DFT results

Bi2GaSbTe6 (Cm); vdW-DF2 (remark: doubtful: it includes the strain energy of another functional's geometry); energy relative to the Pm order with 30% unlike pairs -17.35 meV/atom